First-principles data

| crystal | space group | case | method | remark | result |
|---|---|---|---|---|---|
| Ga2O3 (amorphous) | - | Ga atom (bonded to 4 O at 1.85 to 1.90 Å), defect-free quenched configuration #8 | r2SCAN with semicore states | such values missed their lab check; a learned potential made the glass | ⁷¹Ga QCC (C_Q) -11.7 MHz |
| bare wurtzite ZnO(10-10) | - | C atom (in C4H10N; bonded to 2 H, N and C; one of 2 alike) of the adsorbed product of the step SiH2(NEt2)2 → SiH2(NEt2)* + NEt2*, coverage 0.75 per nm² | HSE06 ΔSCF on r2SCAN+rVV10 geometries | its lab check passed, but had no case like this; the product may have lower forms | C 1s core-level binding energy (CLBE, from the surface's pre-adsorption vacuum level, aligned to one measured peak) 290.22 eV |
| clean Si0.75Ge0.25(001) (2 × 1) | - | band of the Si-P stretch of PH2 bonded to Si (mixed with the motion of the slab's own bonds; one mode per cell) at the reacting site after the step PH3(g) → PH2* + H* (at the two atoms of one dimer (bare Si and bare Si)), 2.4 nm² surface cell | PBEsol | not checked against measurements; the product may have lower forms; rough, from few k-points | IIR per cell (in-plane, x + y) 8.3 km/mol |
| added sulfur atom in amorphous WN | - | most stable site in one supercell, with W atoms at 2.34, 2.44 and 2.53 Å | r2SCAN | a learned potential made the glass | lowest of the three local vibrational mode (LVM) frequencies of S in the frozen host 231 cm-1; second-highest of the three vibrational frequencies of S in the frozen host 322 cm-1; S vib. freq. (highest of 3, fixed host) 383 cm-1 |
| amorphous Ga-Zn oxide (Ga:Zn = 1:5) | - | Zn atom (bonded to 3 O; to 4 O without the defect; 2.68 Å from the defect) at an O vacancy holding two H (charge +2; as one H on metal and a hydroxyl; the missing O was bonded to 4 Zn; nearest metals Zn at 1.9 Å, Zn at 2.0 Å, Zn at 2.4 Å, Zn at 2.7 Å and Zn at 3.5 Å) | r2SCAN | such values missed their lab check; a learned potential made the glass | C_Q(⁶⁷Zn) 49.8 MHz; asymmetry ηQ of the quadrupole coupling tensor 0.44 |
| amorphous oxide with a metal composition of In:Ga:Zn = 3:1:1 | - | In atom (bonded to 6 O at 2.03 to 2.64 Å), defect-free quenched configuration #7 | LAK on r2SCAN geometries | such values missed their lab check, which had only other elements; a learned potential made the glass | C_Q (e²qQ/h) of ¹¹⁵In 206 MHz |
| wurtzite GaN | P63mc | Fe on Ga's site next to In on Ga's site, charge 0, spin 5/2, about Cs symmetry, nucleus: N with 2 Ga at 1.93 Å, 1 Fe at 1.95 Å and 1 In at 2.10 Å, 1.95 Å from the atom with the most spin | r2SCAN on HSE06 geometries | in a test radical the isotropic part was over 25% off the all-electron value | a_iso(¹⁴N) 7.19 MHz; ¹⁴N anisotropic hyperfine constant b (A∥ = a + 2b) 0.92 MHz |
| gaseous Rh(MeCp)(C2H4)2 | - | name: bis(ethylene)(methylcyclopentadienyl)rhodium | binary-encounter-Bethe (BEB) theory on G0W0 levels//ωB97X-D3(BJ) | not checked against measurements | k_ion (Maxwellian electrons, kBT = 2 eV) 2e-15 m³/s; k_ion (Maxwellian electrons, kBT = 3 eV) 1.2e-14 m³/s; k_ion (Maxwellian electrons, kBT = 5 eV) 6e-14 m³/s; k_ion (Maxwellian electrons, kBT = 10 eV) 2.7e-13 m³/s |
| HF2⁻-mediated Ge–Si bond scission in the SiGe model cluster Ge(SiH3)(OH)F-SiH3 in water | - | 3 added explicit waters, c(etchant) = 1 mol/L, along the associative path | ωB97M-V/C-PCM//B3LYP-D4 | this method missed its lab check | Gibbs free energy of the reactant complex relative to the separated reactants at 25 °C 12.6 kJ/mol; ΔG(INT1, adduct) at 25 °C relative to separated reactants 14.9 kJ/mol; Gibbs free energy change ΔG on going from the separated reactants to the second TS (Ge–Si scission) at 25 °C 129.4 kJ/mol; ΔG(separated reactants → Int2) at 25 °C, with the bond cleaved and a new substituent on the central atom 123.6 kJ/mol; relative free energy of TS3 (2 H transfers, 25 °C, isolated reactants = 0) 144.2 kJ/mol; relative Gibbs energy of the post-reaction complex (25 °C, separated reactants as zero) -33.0 kJ/mol |
| an antiparallel bilayer of CaI2 in AbC AcB stacking | - | sites lettered from the bottom, anions in capitals | HSE06 on r2SCAN+rVV10 geometries | not checked against measurements | zone-center VBM energy with the top-side vacuum level set to zero -7.359 eV; layer 1 character of the valence-band maximum (bottom layer = 1) 44 %; layer 2 character of the valence-band maximum (bottom layer = 1) 56 %; vacuum-aligned CBM at M (top-side vacuum reference) -2.467 eV; wavefunction weight on layer 1 from the bottom at the conduction band edge Ec 57 %; wavefunction weight on layer 2 from the bottom at the conduction band edge Ec 43 % |
| 2H-WSe2 (P63/mmc) with 6.25% of the Se atoms replaced by Br (2.0×10²¹ cm⁻³) | - | layered bulk crystal, periodic neutral dopants, pristine r2SCAN+rVV10 cell, no SOC | r2SCAN on r2SCAN+rVV10 geometries | not checked against measurements | EF − EC (rigid-band approximation, undoped host at the same electron concentration) 0.292 eV; Fermi-level DOS of the undoped crystal in the rigid-band approximation (RBA) at the same electron density n 1.6e+22 per eV per cm³ |
| bare (10-10)-oriented AlN surface | - | ordered monolayer of the phosphonic acid C12H24F3O3P (R-PO(OH)2 → RPO3H* + H*, R = 12,12,12-trifluorododecyl, H* on a surface anion), coverage 4.32 molecules nm⁻², 2 per surface cell | BEEF-vdW on rev-vdW-DF2 geometries | not checked against measurements; protons moved, so the layer isn't quite the equation's product; the molecules pull a cation off the surface, and may etch it | reaction energy per molecule relative to the uncoated surface and gas-phase molecules (negative = favorable) -6.03 eV |
| α-AlF3(01-12), six-coordinated site | - | reaction AlH2* + F* + SiH4(g) → AlH3* + SiH3F(g) at a top Al atom (originally bonded to 6 F), 1.92 nm² supercell | r2SCAN+rVV10 | not checked against measurements | ligand uptake energy (negative = exothermic) 1.17 eV |
| amorphous oxide with a metal composition of In:Ga:Zn = 3:2:1 | - | O atom (bonded to 1 In and 2 Ga at 1.83 to 2.13 Å), defect-free quenched configuration #3 | LAK on r2SCAN geometries | such values missed their lab check; a learned potential made the glass | C_Q(¹⁷O) 5.74 MHz |
| monoclinic ZnGaInO4 | P2/m, #10 | W_{In}-Li_{Zn} complex, Ga and Zn ordered in rows, charge +1, spin 1/2, on the In site with 6 O at a mean 2.19 Å, about C1 symmetry, nucleus: In with 6 O at 2.14 to 2.26 Å, 3.34 Å from the atom with the most spin | HSE06 | sensitive to the k-mesh | e²Qq/h of ¹¹⁵In 158 MHz; asymmetry of the EFG tensor 0.39; ∫(ρ↑ − ρ↓) dV over the atom's Voronoi cell 0.016 electrons; l = 0 projected spin population in the atom's PAW sphere 0.014 electrons; atomic p spin population ρp (PAW sphere) 0.005 electrons; d-projected spin magnetization within the atom's PAW sphere 0.001 electrons |
| amorphous oxide with a metal composition of In:Ga:Zn = 2:1:2 | - | O atom (bonded to 1 In, 1 Ga and 2 Zn; 2.91 Å from the defect) at interstitial H (charge -1; as H on metal; nearest metals In at 1.8 Å, Zn at 1.9 Å, Ga at 2.7 Å, Zn at 2.8 Å and In at 3.6 Å) | HSE06 on r2SCAN geometries | such values missed their lab check; a learned potential made the glass; usually not the lowest form at this charge; includes a lasting rearrangement of the glass | C_Q(¹⁷O) -3.04 MHz |
| wet-etch cleavage of the Ge–O bond of Ge(GeH3)(OH)2–OGeH3 (Ge native-oxide cluster model) by HF(aq) | - | 3 added explicit waters, c(etchant) = 1 mol/L, along the associative path | ωB97M-V/SMD//B3LYP-D4 | this method missed its lab check | Gibbs free energy of the reactant complex relative to the separated reactants at 25 °C 19.5 kJ/mol; activation free energy from the separated reactants to the first transition state (Ge–F bond formation) at 25 °C 54.6 kJ/mol; ΔG(INT1, adduct) at 25 °C relative to separated reactants 15.8 kJ/mol; ΔG(separated reactants → adduct Int2) at 25 °C 51.1 kJ/mol; free energy of adduct intermediate IM3 with respect to the isolated reactants at 25 °C 17.3 kJ/mol; relative Gibbs energy of TS4 (Ge-O bond breaking, 25 °C, separated reactants set to zero) 19.5 kJ/mol |
| reaction Ru(C2H5)Cp(CO)2* → Ru(C2H5)Cp(CO)* + CO* on Ru(10-15) precovered with 1.8 (Cp) per nm² | - | supercell area of 1.69 nm² | harmonic transition-state theory on optB88-vdW//rev-vdW-DF2 | the same calculation in rev-vdW-DF2 missed its lab check on clean surfaces' barriers; may be too fast, as any rise to the separated fragments isn't counted | log10 of the forward rate constant in s⁻¹ at 200 °C 12.2; log10 of the forward rate constant in s⁻¹ at 300 °C 12.3; log10 of the forward rate constant in s⁻¹ at 400 °C 12.3; common logarithm of the reaction probability per surface collision from the gas phase at 300 °C, layer blocking not included 0.0 |
| the reaction CO* → C* + O* on Si/Ti-terminated Ti5Si3(0001) | - | - | RPBE//rev-vdW-DF2 | the program warned about an electronic state | Ea from the adsorbed reactant 1.06 eV; apparent activation barrier, referenced to the gas-phase reactant -0.74 eV |
| chlorinated α-Al2O3(0001), with 5.1 terminal Cl and 5.1 bridging OH per nm² | - | surface Al atom (bonded to 3 O, and to N of the adsorbate; 2.2 Å below the adsorbate-free surface's top heavy atom) beside the adsorbed product of the step O-H* + SiH(NMe2)3 → O-SiH(NMe2)2* + HNMe2, coverage 0.73 per nm² | r2SCAN on r2SCAN+rVV10 geometries | the product may have lower forms | Bader atomic charge q(Al) in the electronic ground state 2.47 e; Bader charge on Al in the core-hole state, including the charge of the hole 2.91 e |
| baddeleyite-type HfO2 | - | F_{i}-Nb_{Hf} complex, lowest-energy structure taken separately for each charge | r2SCAN | not checked against measurements | ΔV_rel (q = -1, EF = EV) 2.8 Å³; charge-state -1 relaxation volume, Fermi level pinned to the conduction band edge 1.9 Å³ |
| ordered Hf0.5Zr0.5O2 | Pc, #7 | Y_{Zr}-C_{O} complex, polar orthorhombic phase, Hf and Zr in alternate (001) planes, charge +2, spin 1/2, on the O site with 2 Hf and 2 Zr at a mean 2.19 Å, about C1 symmetry, nucleus: Zr with 6 O at 2.06 to 2.19 Å and 1 C at 2.34 Å, 2.34 Å from the atom with the most spin | PBEsol on HSE06 geometries | the isotropic part is numerically unsure by about 3 MHz; the isotropic part lacks core polarization | isotropic hyperfine parameter a for zirconium-91 1.17 MHz |
| added sulfur atom in amorphous WSi2 | - | single model, transition state limiting the easiest long-range path, neighbours Si (2.11 Å), Si (2.13 Å), W (2.31 Å), ZPE not included | PBEsol on rescaled r2SCAN geometries | not checked against measurements; for H in metallic glasses such barriers are mostly above the measured ones; a learned potential made the glass | Ea per atom for permeation from triplet S2(g) 2.07 eV |
| the reaction AlH(CH3)2* → AlH(CH3)* + CH3* on Al-terminated Al3Ti(110) precovered with 17.1 Al per nm² | - | 1.4 nm² cell | RPBE//rev-vdW-DF2 | this method puts whole depositions too far uphill | reaction energy at infinite separation of the adsorbed species 0.12 eV |